First-principles data

Calculations on sodium nickel tin oxide (Na2NiSnO4) (space group P2/m) with r2SCAN+U yield a shear modulus of 73 GPa and a Young's modulus of 181 GPa. With Boltzmann equation in r2SCAN+U, with Ba's mass set to 300, we obtain for BaNiO2 (space group Cmcm) (temperature: 300, mass of: Ba, mass: 300.0) a mean lattice thermal conductivity at 300 K by the Boltzmann equation in r2SCAN+U, with one element's mass changed of 6.00 W/(m K), a lattice thermal conductivity in its best direction at 300 K by the Boltzmann equation in r2SCAN+U, with one element's mass changed of 13.75 W/(m K), a lattice thermal conductivity in its worst direction at 300 K by the Boltzmann equation in r2SCAN+U, with one element's mass changed of 2.09 W/(m K), a ratio of the best direction's lattice thermal conductivity to the worst's at 300 K by the Boltzmann equation in r2SCAN+U, with one element's mass changed of 6.59, a mean lattice thermal conductivity with one isotope of each element at 300 K by the Boltzmann equation in r2SCAN+U, with one element's mass changed of 6.40 W/(m K) and a mean width of the phonons, as a share of their frequency, at 300 K by the Boltzmann equation in r2SCAN+U, with one element's mass changed of 1.87 %. Calculations on magnesium vanadium sulfide (Mg3VS4) (space group P6_3/mmc) with r2SCAN+rVV10 yield a shear modulus of 55 GPa and a Young's modulus of 136 GPa. With DFT-r2SCAN, we obtain for YThO2N (space group P3m1) a volume of 14.9 Å³ per atom. With DFT-r2SCAN, we obtain for sodium barium palladium silicide (NaBa3Pd3Si20) (space group Pm-3n) a magnetic moment of 0.00 μB per atom. With Boltzmann equation in r2SCAN+U, with O's mass set to 40, we obtain for copper palladium oxide (CuPdO2) (space group Pmna) (temperature: 300, mass of: O, mass: 40.0) a mean width of the phonons, as a share of their frequency, at 300 K by the Boltzmann equation in r2SCAN+U, with one element's mass changed of 0.50 %, a share of the lattice thermal conductivity that is tunnelling between modes at 300 K by the Boltzmann equation in r2SCAN+U, with one element's mass changed of 0.00 %, a share of the heat-carrying phonons' scattering that is by four-phonon collisions at 300 K by the Boltzmann equation in r2SCAN+U, with one element's mass changed of 9.0 % and a free path beyond which half of the heat is carried at 300 K by the Boltzmann equation in r2SCAN+U, with one element's mass changed of 100.3 nm. With DFT-r2SCAN, we obtain for vanadium difluoride (VF2) (space group P4_2/mnm) a formation energy of -3.04 eV per atom. With a photodiode's simulation (drift-diffusion, with HSE06's gap and AMSET on r2SCAN's bands), we obtain for CdZnSeS (space group R3m) (wavelength: 405, thickness: 500, diameter: 20, bias: 1.2, gap: HSE06, bands: semilocal) a quantum efficiency at 405 nm of 98 % and a saturation current density of 7027.2 A/cm². Calculations on lithium ozonide (LiO3) (space group Imm2) with DFT-r2SCAN (remark: without LO-TO splitting) yield a highest zone-center phonon of 1103 cm⁻¹. With DFT-r2SCAN, we obtain for InSn2Sb (space group R3m) a shear modulus of 24 GPa and a Young's modulus of 60 GPa. Calculations on Ba4Bi2O12PbSn (space group R-3) with DFT-r2SCAN yield an energy above competing phases of 18 meV/atom and a states at Fermi level of 0.11 per eV per atom. With DFT-r2SCAN, we obtain for As4O9Pb3 (12-32) (space group R3m) a surface energy of 0.41 J/m².